Computed values

PBEsol+D3(BJ) run on tetragonal Ba2MgGa7 in P-4m2, tetragonal finished: density of states within about 0.4 eV of the Fermi level = 0.306 states/eV per atom
HSE06 hybrid DFT run on PtNi2CuAl4 in Pmmm, neutral Al-on-Cu antisite, 32-atom cell finished: density of states within about 0.4 eV of the Fermi level = 0.218 states/eV per atom
HSE12 run on monoclinic TiVSi4 in C2/m, monoclinic, neutral silicon vacancy (next to 4 Si, 1 Ti and 3 V), supercell of 36 atoms finished: density of states within about 0.4 eV of the Fermi level = 0.209 states/eV per atom
r2SCAN meta-GGA run on CaAu5 in P6/mmm, Pd substituting for Au (8-fold site), 1 in 30 (remark: doubtful) finished: density of states within about 0.4 eV of the Fermi level = 0.327 states/eV per atom
optB86b-vdW run on Sc2TiB6 in P-31m finished: density of states within about 0.4 eV of the Fermi level = 0.272 states/eV per atom
r2SCAN+D3(BJ)-ATM+SOC run on tetragonal Sr2Ag4ZnAl3 in P-4m2, tetragonal, thallium substituting for aluminum (4-fold site), 1 of 12 replaced finished: density of states within about 0.4 eV of the Fermi level = 0.505 states/eV per atom
DFT-LDA run on tetragonal HfTaV2Ge2 in P4mm, tetragonal, neutral tantalum vacancy, supercell of 24 atoms finished: density of states within about 0.4 eV of the Fermi level = 0.573 states/eV per atom
MS-B86bl run on hexagonal ZrTa2NbN4 in P-6m2, hexagonal finished: density of states within about 0.4 eV of the Fermi level = 0.241 states/eV per atom
HSE06 hybrid DFT run on NiAs-type AlAs in P6_3/mmc, hexagonal, copper substituting for aluminum, x_Cu = 5.56% finished: density of states within about 0.4 eV of the Fermi level = 0.201 states/eV per atom
DFT (PBEsol) run on monoclinic Ag7Cu2 in C2/m, monoclinic, neutral silver interstitial, supercell of 36 atoms finished: density of states within about 0.4 eV of the Fermi level = 0.261 states/eV per atom
r2SCAN meta-GGA run on orthorhombic Nb4Pd5Pt in Amm2, orthorhombic finished: density of states within about 0.4 eV of the Fermi level = 0.702 states/eV per atom, energy of mixing from Nb2Pt3 and Nb2Pd3 in the I4/mmm structure = 8.853 meV/atom
r2SCAN+rVV10 run on orthorhombic Ca5Ge3O in Fmmm, orthorhombic finished: density of states within about 0.4 eV of the Fermi level = 0.522 states/eV per atom